Computed values

## tetragonal Al₂Pd₅U (space group I4/mmm, #139), Sn_{Al} center, 25% Sn substitution
optB86b-vdW results
DOS near E<sub>F</sub> (about ±0.4 eV): 0.924 states/eV per atom
electron spin polarization in an energy window around E<sub>F</sub>: 71.88 %
net spin magnetisation per cell: 4.366 μ_B
largest local spin magnetic moment μ<sub>spin</sub>: 2.081 μ_B

## NbWSe<sub>3</sub>Te (space group P3m1), Sb at the Te position (site 2 of 2), 1 out of 6
optB88-vdW results
remark: doubtful: it includes the strain energy of another functional's geometry
substitutional energy: 1.14 eV

## BaCu (space group R-3m), (11-20)-oriented surface, 8.7 Å thick film
rev-vdW-DF2 results
remark: doubtful: it includes the strain energy of another functional's geometry
E<sub>surf</sub>: 0.57 J m⁻²

## InGaAl3P5 (space group Imm2), (100) surface, 7.8 Å film
PET-MAD-S 1.6 (machine-learned potential) results
E<sub>surf</sub>: 0.90 J m⁻²